First-principles data

crystal & space group & case & method & remark & result & observed \\
\hline
monoclinic Cd$_3$Hg$_4$STe$_6$ & Cm & - & PET-MAD-S 1.6 (machine-learned potential) & - & volume 34 Å³/atom & - \\
hexagonal SrCuAs & P6$_3$/mmc & lead at the copper position, 1 out of 8 & PBEsol & - & substitution energy 1.7 eV & - \\
InAl2NP2 & Imm2 & neutral Al vacancy, 30-atom cell, from the pure elements & r2SCAN+D3(BJ) & doubtful: it includes the strain energy of another functional's geometry & defect formation energy 6.3 eV & - \\
orthorhombic CdTe (cadmium telluride) & Pmmn & (100) surface, slab thickness = 11.5 Å & PBEsol+D3 & - & electron affinity 4.0 eV & CdTe (F-43m): electron affinity = 4.2 eV \\